Calculated properties

With r²SCAN, we obtain for HgZnSe2 (P3m1) a lattice parameter a of 4.169 Å, a unit-cell edge length c of 34.63 Å, a ρ_calc of 6.751 g/cc, an avg. NN distance r_NN of 2.530 Å, a shortest Se–X distance (X in the first shell) of 2.441 Å and a maximum first-shell bond length around selenium of 2.650 Å. Calculations on Zn3SeTe2 (#139) with PBE yield a calculated bandgap energy of 0.00 eV. With HSE06, we obtain for As2Se3 (#12) (in the As2Te3 lattice) a calculated bandgap energy of 0.65 eV. Measurements on unstrained As2Se3 (phase not stated) find an optical gap of 1.78 eV (single crystal, 298 K, photon energy where absorption coefficient is 100 cm-1). With PBE, we obtain for chalcopyrite GaAgS2 (#122) a minimum optical phonon frequency ω_min at the Γ point (imaginary modes negative) of 35.24 cm-1. With BLYP, we obtain for ordered Mg0.25Zn0.75O (#7) an E − E(Cc ordering) of 0.051 meV/atom. With revPBE, we obtain for Ta2VN3 (Immm) a net spin moment of 0.22 μ_B/atom. With LDA, we obtain for HfSeTe (#187) (in the MoSeTe lattice) an electronic density of states near the Fermi level (within about 0.2 eV) of 0.659 states/eV per atom. With MACE-MPA-0 (machine-learned potential), we obtain for In3GaP4 (R3m) (+1.5% uniaxial strain along [0001]) an atomic volume of 25.5 Å3/atom.